Hg$_{2}$ReO$_{5}$ (P$\bar{1}$, No. 2) by r²SCAN+rVV10 => mean Bader basin volume (Hg) 22.2 Å³, mean Bader basin volume (Re) 11.7 Å³, mean Bader basin volume (O) 16.2 Å³
hexagonal DyRh3Si2 (P6/mmm, #191) by r2SCAN => mean Bader basin volume (Dy) 16.2 Å³, mean Bader basin volume (Rh) 18.5 Å³, mean Bader basin volume (Si) 11.6 Å³
NdZn$_{3}$ (Pnma, No. 62) by r2SCAN => mean Bader basin volume (Nd) 20.7 Å³, mean Bader basin volume (Zn) 18.8 Å³
MnNi$_{5}$Al$_{4}$ (P4/mmm, No. 123) by r2SCAN => mean Bader basin volume (Mn) 11.0 Å³, mean Bader basin volume (Ni) 16.9 Å³, mean Bader basin volume (Al) 5.8 Å³
TiTa4Nb4 (I4/mmm) by r2SCAN => mean Bader basin volume (Ti) 11.6 Å³, mean Bader basin volume (Ta) 19.7 Å³, mean Bader basin volume (Nb) 17.7 Å³
Sr$_{2}$NiCu$_{3}$Si$_{2}$ (P3m1, No. 156) by r2SCAN => mean Bader basin volume (Sr) 20.4 Å³, mean Bader basin volume (Ni) 17.6 Å³, mean Bader basin volume (Cu) 17.2 Å³, mean Bader basin volume (Si) 21.8 Å³
La$_{2}$Ru$_{3}$Si (R$\bar{3}$m, No. 166) by r2SCAN => mean Bader basin volume (La) 19.3 Å³, mean Bader basin volume (Ru) 19.0 Å³, mean Bader basin volume (Si) 15.0 Å³
C$_{8}$H$_{8}$Br$_{2}$N$_{4}$O$_{2}$Re (C2/c, No. 15) by r²SCAN+rVV10 => mean Bader basin volume (Re) 13.9 Å³, mean Bader basin volume (C) 10.3 Å³, mean Bader basin volume (O) 20.2 Å³, mean Bader basin volume (N) 13.2 Å³, mean Bader basin volume (H) 5.2 Å³, mean Bader basin volume (Br) 36.5 Å³
Ti$_{5}$Ge$_{3}$ (I4/mcm, No. 140) by r2SCAN => mean Bader basin volume (Ti) 12.3 Å³, mean Bader basin volume (Ge) 22.3 Å³
Li$_{2}$YAsO (P4/mmm, No. 123) by r2SCAN => mean Bader basin volume (Li) 3.5 Å³, mean Bader basin volume (Y) 14.2 Å³, mean Bader basin volume (As) 38.2 Å³, mean Bader basin volume (O) 16.9 Å³
FeNiRhGa (F-43m) by r2SCAN => mean Bader basin volume (Fe) 10.4 Å³, mean Bader basin volume (Ni) 12.0 Å³, mean Bader basin volume (Rh) 16.6 Å³, mean Bader basin volume (Ga) 11.6 Å³
Tl$_{2}$B$_{2}$Se$_{7}$ (C2/c, No. 15) by r²SCAN+rVV10 => mean Bader basin volume (Tl) 31.7 Å³, mean Bader basin volume (B) 6.4 Å³, mean Bader basin volume (Se) 29.2 Å³
spinel cadmium indium selenide by r²SCAN+rVV10 => mean Bader basin volume (Cd) 22.7 Å³, mean Bader basin volume (In) 16.6 Å³, mean Bader basin volume (Se) 32.1 Å³
EuAlSn (P63/mmc) by r2SCAN => mean Bader basin volume (Eu) 21.9 Å³, mean Bader basin volume (Al) 17.2 Å³, mean Bader basin volume (Sn) 41.2 Å³
Ag$_{8}$Zn$_{2}$Sn (P2/m, No. 10) by r2SCAN => mean Bader basin volume (Ag) 18.5 Å³, mean Bader basin volume (Zn) 14.3 Å³, mean Bader basin volume (Sn) 21.9 Å³
DySe$_{2}$ (dysprosium diselenide) (P4/nmm, No. 129) by r2SCAN => mean Bader basin volume (Dy) 15.8 Å³, mean Bader basin volume (Se) 26.2 Å³
Ni3Cu (Cmmm) by r2SCAN => mean Bader basin volume (Ni) 10.8 Å³, mean Bader basin volume (Cu) 10.5 Å³
BaNiIrGa (R3m, No. 160) by r2SCAN => mean Bader basin volume (Ba) 28.5 Å³, mean Bader basin volume (Ni) 16.1 Å³, mean Bader basin volume (Ir) 27.6 Å³, mean Bader basin volume (Ga) 16.8 Å³
K$_{2}$AgF$_{4}$ (potassium tetrafluoroargentate(II)) (P2$_{1}$/c, No. 14) by r2SCAN => mean Bader basin volume (K) 18.7 Å³, mean Bader basin volume (Ag) 16.9 Å³, mean Bader basin volume (F) 15.9 Å³
Mn2Pd8In (C2/m) by r2SCAN => mean Bader basin volume (Mn) 11.1 Å³, mean Bader basin volume (Pd) 16.4 Å³, mean Bader basin volume (In) 14.6 Å³
C$_{7}$H$_{7}$ClN$_{2}$ (Cc, No. 9) by r²SCAN+rVV10 => mean Bader basin volume (C) 10.3 Å³, mean Bader basin volume (H) 4.6 Å³, mean Bader basin volume (N) 17.0 Å³, mean Bader basin volume (Cl) 32.0 Å³
C$_{16}$H$_{16}$Au$_{2}$Cl$_{4}$CuN$_{10}$ (C2/m, No. 12) by r²SCAN+rVV10 => mean Bader basin volume (Cu) 9.3 Å³, mean Bader basin volume (Au) 19.9 Å³, mean Bader basin volume (C) 10.4 Å³, mean Bader basin volume (N) 19.4 Å³, mean Bader basin volume (H) 6.3 Å³, mean Bader basin volume (Cl) 32.2 Å³
KDy(CO3)2 (C2/c) by r2SCAN => mean Bader basin volume (K) 19.1 Å³, mean Bader basin volume (Dy) 13.0 Å³, mean Bader basin volume (C) 3.1 Å³, mean Bader basin volume (O) 15.2 Å³
YMgTiS$_{4}$ (Imma, No. 74) by r2SCAN => mean Bader basin volume (Y) 14.0 Å³, mean Bader basin volume (Mg) 6.7 Å³, mean Bader basin volume (Ti) 10.2 Å³, mean Bader basin volume (S) 31.2 Å³
Ag$_{5}$Te$_{3}$ (I4/mcm, No. 140) by r²SCAN+rVV10 => mean Bader basin volume (Ag) 20.5 Å³, mean Bader basin volume (Te) 30.8 Å³
rhombohedral Mg2MoO6U (R3, #146) by r²SCAN+U => mean Bader basin volume (Mg) 4.8 Å³, mean Bader basin volume (U) 15.4 Å³, mean Bader basin volume (Mo) 12.7 Å³, mean Bader basin volume (O) 13.7 Å³
Ta$_{5}$Nb$_{4}$Au$_{2}$ (P$\bar{1}$, No. 2) by r2SCAN => mean Bader basin volume (Ta) 17.3 Å³, mean Bader basin volume (Nb) 16.5 Å³, mean Bader basin volume (Au) 21.6 Å³
Ni$_{2}$As$_{3}$ (R$\bar{3}$c, No. 167) by r2SCAN => mean Bader basin volume (Ni) 11.3 Å³, mean Bader basin volume (As) 18.6 Å³
BaIn$_{2}$ (Imma, No. 74) by r2SCAN => mean Bader basin volume (Ba) 30.3 Å³, mean Bader basin volume (In) 33.7 Å³
YMo$_{6}$Se$_{4}$S$_{4}$ (P1, No. 1) by r2SCAN => mean Bader basin volume (Y) 16.1 Å³, mean Bader basin volume (Mo) 13.7 Å³, mean Bader basin volume (Se) 26.3 Å³, mean Bader basin volume (S) 23.4 Å³
Ca$_{6}$Sn$_{2}$NSe (Fm$\bar{3}$m, No. 225) by r²SCAN+rVV10 => mean Bader basin volume (Ca) 15.4 Å³, mean Bader basin volume (Sn) 61.8 Å³, mean Bader basin volume (N) 19.4 Å³, mean Bader basin volume (Se) 34.1 Å³
PbGdAuTe$_{3}$ (Cmcm, No. 63) by r²SCAN+rVV10 => mean Bader basin volume (Pb) 26.6 Å³, mean Bader basin volume (Gd) 18.3 Å³, mean Bader basin volume (Au) 25.1 Å³, mean Bader basin volume (Te) 36.0 Å³